Calculated properties

With r2SCAN+rVV10, we obtain for one Ca atom on free-standing monolayer 1T-HfS2 with two S vacancies, one in each face and as close as they can be (where it lands) a Ca Bader charge of 1.42 e, a shortest calcium–sulfur distance of 2.65 angstrom and a shortest calcium–hafnium distance of 3.37 angstrom.
With r²SCAN, we obtain for calcium diffusing by the vacancy mechanism in ruthenium (P63/mmc) (occupying the Ru lattice site, associated with a missing Ru atom) a QTAIM (Bader) net atomic charge of Ca at the saddle point of 1.17 e, a transition-state calcium magnetic moment of 0 μ_B, a relaxation volume at the saddle point of 6.4 Å³ and a d_min(Ca-Ru) at the TS of 2.65 angstrom.